Simulation summary

According to DFT-PBEsol, Ca3Cu2O4Cl2 in I4/mmm (+0.5% biaxial strain in the (001) plane) has an energy relative to the unstrained cell of 0.643 meV/atom and a mean in-plane stress, positive in tension of 1.461 GPa. At the PBEsol0 level, defect chalcopyrite CdAl2Te4 in I-4 shows a theoretical smallest direct gap of 2.936 eV. Experiment gives unstrained SnO (tP4, P4/nmm) a static permittivity of 9.72. According to PBE+D3(BJ), SnO in Pmn2_1 (+2.25% shear strain between [001] and [100]) has a static dielectric constant of 15.1. According to rev-vdW-DF2, GaB3N3As in Cm (at 3 GPa) has a lattice constant a of 13.41 Å, a lattice constant b of 2.839 Å, a lattice constant c of 5.086 Å, a density of 4.000 g/cm³, a mean distance to the nearest neighbour of 1.566 Å and a shortest distance from N to its first shell of neighbours of 1.422 Å.